{"compound": "C3H6ClNO", "space_group": "P21/c", "method": "HSE06", "calculated band gap [eV]": 6.49}